## trigonal Nb₂C in P3̄m1
DFT-PBEsol results
remark: doubtful
Fermi velocity averaged over the Fermi surface: 2.759 10⁵ m/s

## tetragonal TaNbC₂ in P4/nmm, Nb-site Hf (Hf(Nb)), 1 out of 8
DFT-r2SCAN results
N(E) within ~0.4 eV of EF: 0.316 states/eV per atom

## tetragonal VFeRh₁₄ in P4/mmm, neutral vacancy on the Rh sublattice (v(Rh)) (site 4 of 5), 32-atom simulation cell, with respect to the elemental phases
PET-OMat-S (machine-learned potential) results
formation energy: 2.24 eV

## half-Heusler TiPtGe in F-43m, Mg substituting for Ti, 1 in 8
rSCAN results
remark: doubtful: it includes the strain energy of another functional's geometry
ΔE_sub: 1.68 eV

## monoclinic CuZrI₆ in C2, neutral vacancy on the Zr sublattice (V(Zr)), 32-atom simulation cell, with respect to the elemental phases
r2SCAN+D3(BJ) results
formation energy: 7.13 eV

## rhombohedral FrRb₂Ag₃Sb₂ in R3̄m, neutral Sb on the Ag site (Sb(Ag)), cell size N_atoms = 32
r2SCAN+rVV10 results
remark: doubtful: the moment doesn't fit the electron count, so bands are partly filled on this k-mesh
total spin moment ms of the cell: 1 μ_B
largest atomic spin magnetic moment: 0.309 μ_B

## rhombohedral K₂HgGeI₆ in R3
DD-RSH-CAM results
computed maximum bandgap in the neighbourhood of the Fermi energy: 3.740 eV
computed gap between the highest occupied and lowest unoccupied levels: 3.740 eV

## orthorhombic W₂Si in Fddd, Si-site Al (Al(Si)), 1 out of 12
DFT-PBEsol results
N(E) within ~0.4 eV of EF: 0.503 states/eV per atom

## tetragonal La₂Ir₄SbAs₃ in P4̄m2, neutral vacancy on the Ir sublattice (V(Ir)) (site 2 of 3), cell size N_atoms = 30
MS0 results
N(E) within ~0.4 eV of EF: 0.488 states/eV per atom

## tetragonal CoPt₅ in P4/mmm
DFT-HSE06 results
magnetization M: 0.73 μB/atom

## triclinic Sr₃Zn₈Ga₃ in P1̄, neutral vacancy on the Sr sublattice (V(Sr)) (next to 4 Ga and 12 Zn), cell size N_atoms = 28
optB88-vdW results
N(E) within ~0.4 eV of EF: 0.382 states/eV per atom

## cubic Nb₆RuAu in Pm3̄, Ru-site Cu (Cu(Ru)), 1 out of 4
DFT-r2SCAN results
ΔE_sub: 1.44 eV

## tetragonal IrNiCu₂(110) slab in P4mm, t_film = 9.2 Å
DFT-r2SCAN results
nearest-neighbor distance averaged over all atoms: 2.469 Å
height difference between the highest and lowest nuclei in the film: 7.340 Å
min. internuclear distance: 2.426 Å

## trigonal AgCuAl₄ in P3m1
DFT-PBEsol results
remark: doubtful
N(E) within ~0.2 eV of EF: 0.336 states/eV per atom

## Cd2SnGeP4 in I-4, (100) surface, 5.8 Å film
DFT-r2SCAN results
surface energy: 0.69 J/m2

## trigonal RuCo₂Ag(112̄0) slab in P3m1, t_film = 6.6 Å
DFT-PBEsol results
computed VBM–CBM gap: 0.00 eV